{"formula": "AgCaAsO4", "sg": "Cmcm, No. 63", "xc": "DFT-r2SCAN", "energy of formation [eV/atom]": -1.8}
{"formula": "(110) C15 Pt2Er surface", "xc": "DFT-r2SCAN", "work function [eV]": 4.1}
{"formula": "LuOF (lutetium oxide fluoride)", "sg": "R-3m, No. 166", "xc": "DFT-r2SCAN", "shear modulus [GPa]": 72, "Young's modulus [GPa]": 188}
{"formula": "GaAu2Ge3As", "sg": "Pmma, No. 51", "xc": "DFT-r2SCAN", "volume [Å³/atom]": 22}
{"formula": "Fe4CoTe4", "sg": "Pmm2, No. 25", "xc": "DFT-r2SCAN", "volume [Å³/atom]": 22}
{"formula": "(211) Ti3Si surface", "sg": "Pm-3m, No. 221", "xc": "DFT-r2SCAN", "surface energy [J/m2]": 2.1}
{"formula": "Re3ON", "sg": "P-3m1", "case": "(0001) surface", "xc": "DFT-r2SCAN", "surface energy [J/m2]": 0.0}
{"formula": "KIn4", "sg": "I4/mmm", "case": "(100) surface", "xc": "DFT-r2SCAN", "surface energy [J/m2]": 0.5}
{"formula": "SnMgI4", "sg": "Imma, No. 74", "xc": "DFT-r2SCAN", "density [g/cm³]": 4.44, "energy above competing phases [meV/atom]": 13, "cohesive energy [eV/atom]": 2.54}
{"formula": "Bi2O5S", "sg": "P1, No. 1", "xc": "r2SCAN+rVV10", "net moment [μB/atom]": 0.0}
{"formula": "(11-20) KLaO4C surface", "sg": "P-6m2, No. 187", "xc": "DFT-PBEsol", "ionization energy [eV]": 4.5}
{"formula": "CdHg2S3", "sg": "Cmc2_1, No. 36", "xc": "r2SCAN+rVV10", "binding energy of a hydrogen-like donor [meV]": 3.4, "orbital radius of a hydrogen-like donor [Å]": 136.6, "static permittivity that screens a point charge": 15.3}